* rhombohedral AlGa12Zn6 [#148]: DFT (r2SCAN) density 6.23 g/cm³
* triclinic CuO14S2Te2Yb2 [#2]: DFT (r2SCAN) density 5.34 g/cm³